Computed values

compound, symmetry, case, method, remark, result
monoclinic ZrO2, #14, "As substituting for Zr, charge 0, spin 1/2, about C1 symmetry, nucleus: As with 4 O at 1.78 to 2.15 Å, part of the defect and with the most spin", r2SCAN on HSE06 geometries, this charge is never the stable one; the isotropic part lacks core polarization; in a test radical the isotropic part was over 25% off the all-electron value, ⁷⁵As isotropic hfcc 4406 MHz; axial hyperfine interaction parameter b for ⁷⁵As (where A∥ = a + 2b) 89.1 MHz
N on O's site in amorphous InGaZnO4 (cooled at 3 K/ps), -, "at an O site originally bonded to Ga at 1.88 Å, Zn at 2.02 Å, Zn at 2.10 Å, In at 2.29 Å, Fermi level at the conduction band minimum, against ½N2 and ½O2", r2SCAN meta-GGA, "a learned potential made the glass; not checked against measurements, and a related check on crystals missed; a single hole may be bound too weakly; one site in one model", ΔEf (charge 0) 4.40 eV
bare Mo(110), -, "O atom (bonded to C, and to 2 Mo of the surface) of intact adsorbed butanal, coverage 0.89 per nm²", RPBE ΔSCF on r2SCAN+rVV10 geometries, not checked against measurements, "core-level O 1s binding-energy shift (relative to O bonded to C in gaseous butanal, after adding the adsorbate-free surface's work function) -2.46 eV"
m-HfO2, -, "H-Sc pair (H_i–Sc_Hf), net spin 1 μB at charge -1 and 0 μB at charge -2", HSE06 hybrid DFT, one charge is never the lowest (negative U); the pair isn't bound at some charges; one vibration describes it poorly; such values missed their lab check, "Huang–Rhys factor in charge state -1, starting from the geometry of charge state -2 19; effective phonon energy at charge -1, -1/-2 configuration coordinate 97 meV; effective phonon energy at charge -2, -1/-2 configuration coordinate 53 meV"
(2×2)-O/Ru(0001) with 1/4 ML of O at hcp sites, -, "aniline adsorbed, 1.01 nm² cell", RPBE//r2SCAN+rVV10, not checked against measurements, "energy of molecular adsorption, with negative values meaning bound -0.30 eV"
α-cristobalite SiO2(101) with 4.9 single Si-OH groups per nm², -, "reaction O-WF5* + SiH4 → O-WHF4* + SiH3F (ligand swap with a co-reactant; following O-H* + WF6 → O-WF5* + HF; the grafted W is bonded to one O of the surface), 1.63 nm² cell", HSE06-D3(BJ)//r2SCAN+rVV10, not checked against measurements, activation barrier relative to the adsorbed state 1.10 eV; transition state energy with respect to the isolated reactants 0.78 eV; barrier for the back reaction of the adsorbed products 0.65 eV; overall kinetic barrier for reaction and desorption (largest cumulative climb between any state and a later one) 1.10 eV
"Si(111), with one H on each top Si atom", -, "ordered monolayer of the alkene C13H26 (Si-H* + R-CH=CH2 → Si-CH2CH2R*, R = undecyl)", BEEF-vdW on rev-vdW-DF2 geometries, this kind of calculation missed its lab check, SAM packing density with the lowest energy per adsorbate (3.13 vs 3.91 vs 5.21) 3.13 molecules/nm²
fcc Ir, Fm-3m, Si on Ir's site, RPBE, the same calculation in PBEsol missed its lab check, "one third of the trace of the isotropic elastic dipole tensor, Tr(P)/3 (positive if the defect expands the lattice) -3.6 eV"
zinc-blende Si0.5Ge0.5, -, "Y substituting for Si, an ordered alloy, in its lowest form at each charge", DD-r2SCAN, not checked against measurements, "relaxation volume in charge state -1 with the Fermi level at the valence band maximum 13.6 Å³; relaxation volume at charge -1, Fermi level at the bottom of the conduction band 16.2 Å³; gradient of formation energy against tensile biaxial strain, (001) plane, charge -1, p-type limit (EF at VBM) -95 meV/%; dE_f/dε for uniaxial stress ∥ [110] (ε > 0 in tension, q = -1, EF = E_VBM, min. over orientations) -61 meV/%; maximum strain derivative of the defect formation energy over orientations, uniaxial tension along [110], charge state -1, Fermi level at the VBM -31 meV/%"
reaction HCl* → Cl* + H* on Si/Ti-terminated C54-TiSi2(131) (axes a < b < c), -, -, r2SCAN+rVV10//rev-vdW-DF2, "the same calculation in rev-vdW-DF2 missed its lab check; probably too high; no saddle, as the path falls straight to the products; a reactant or product has no intact minimum", E_max(proposed path) − E(gas-phase reactant) -0.78 eV
non-crystalline Al2O3 with 7.2 surface OH groups per square nanometer, -, "reaction O-H* + SiH4 → O-SiH3* + H2, 1.11 nm² cell", ωB97M-V//r2SCAN+rVV10, r2SCAN+rVV10 missed its lab check on barriers; a higher saddle may lie on the way; an unconfirmed saddle; includes a surface proton's move; one patch of a glass that a learned potential made; other bonds change too; the slab has a lower form, activation energy from the adsorbed state 1.06 eV
layer of Cl adatoms on the (110) surface of IrAl with mixed Al-Ir termination, -, 1.02 nm² cell, rev-vdW-DF2, -, electron work function at a surface coverage of 1.0 nm⁻² 5.21 eV; average net Bader charge on each adsorbate at 1.0 nm^-2 -0.66 e; electron work function at a surface coverage of 2.9 nm⁻² 5.28 eV; average net Bader charge on each adsorbate at 2.9 nm^-2 -0.65 e; electron work function at a surface coverage of 4.9 nm⁻² 5.44 eV; average net Bader charge on each adsorbate at 4.9 nm^-2 -0.63 e
[Ru(NO3)(OH)(H2O)4] dissolved in water, -, "octahedral, singlet, ligand bound by 1 O; ligand, in any protonation state: nitrate", ωB97M-V/SMD//B3LYP-D4 with no outer waters, -, Wiberg bond index (WBI) for Ru–O(ligand) 0.28; WBI of the Ru–O(hydroxide) bond 0.44; lowest Wiberg index between ruthenium and an aqua ligand 0.27; WBI_max(Ru–OH₂) 0.29
Rh(111) with adsorbed Si2H6 and no other surface species or termination layer, -, "coverage 1.01 per nm², reacted: split into Si2H2 (on Rh) and 4 × H (on Rh), 4 Si-H bonds opened", RPBE, -, shortest Si-Rh bond length between adsorbate and surface 2.28 Å
gaseous Zr(OiPr)4, -, name: tetraisopropoxozirconium, ωB97M-V//ωB97X-D3(BJ), -, cation energy change on optimisation from the neutral molecule's geometry -0.71 eV
"amorphous Si3N4 with 4.3 NH2 and 4.3 NH per nm², carrying the product of N-H* + Ru(C6H6)(chd) → N-Ru(C6H6)(chd·H)*", -, "reaction Ru(C6H6)(chd·H)* + H2 → Ru(chd·H)(H2)* + C6H6 (with the co-reactant's H-H bond parted), 1.16 nm² cell", ωB97M-V//r2SCAN+rVV10, not checked against measurements; a lower path may exist; its edge-sharing tetrahedra may be unusually reactive; one patch of a glass that a learned potential made; the precursor's own reaction is doubtful; the slab has a lower form, activation energy from the adsorbed state 0.47 eV; TS energy relative to separated reactants 0.34 eV
NiSi2P3, Imm2, "r2SCAN structure, axes a < c < b", HSE06 + Boltzmann transport with a constant mean free path, the same calculation in r2SCAN missed its lab check; so anisotropic that a polycrystal's value can lie far from the mean, effective carrier density derived from the magnitude of the averaged Hall coefficient at 295 K 0.161 ×10²² cm⁻³
splitting of chemisorbed SiBrI2 into adsorbed SiBrI and an iodine adatom on Si-terminated TaSi2(10-12), -, -, harmonic transition-state theory on r2SCAN+rVV10//rev-vdW-DF2, the same calculation in rev-vdW-DF2 missed its lab check on barriers, log10(kf/s⁻¹) at 200 °C 11.7; log10(kf/s⁻¹) at 300 °C 11.9; log10(kf/s⁻¹) at 400 °C 12.0
isolated neutral Be–Ne diatomic system, -, "lowest electronic state found, head-on collision, by centre-of-mass energy", scalar-relativistic MP2, not checked against measurements, classical turning point at 1 eV 1.795 Å; classical turning point at 3 eV 1.278 Å; classical turning point at 10 eV 0.985 Å; classical turning point at 30 eV 0.777 Å; classical turning point at 100 eV 0.566 Å; classical turning point at 300 eV 0.3635 Å
gaseous ZrF2(OH)2, -, name: difluorodihydroxozirconium, B2GP-PLYP-D3(BJ)//ωB97X-D3(BJ), not checked against measurements, first vertical ionization energy 12.19 eV; first adiabatic ionization energy 11.31 eV
low-k organosilicate glass (SiCOH) with a 2:3 CH3:Si ratio (Si27C18O45H54 supercell), -, "reaction Si-O + HF → Si-F + H-O of one molecule with one Si-O bond, at one 1.64 Å bond picked for a low transition state, with the attacked Si bonded to 3 O and 1 C, and the leaving O to 2 Si at an angle of 127° to the bond", PBE0-D3(BJ) on r2SCAN+rVV10 geometries, the glass is a bond-switching model, theoretical E_LUMO − E_HOMO at Γ for the starting cell without the molecule 7.88 eV; theoretical Γ-point band gap of the supercell in the pre-reaction complex 7.84 eV; theoretical HOMO–LUMO gap of the transition-state cell at Γ 7.87 eV; theoretical zone-centre energy gap of the cell at the product geometry 7.80 eV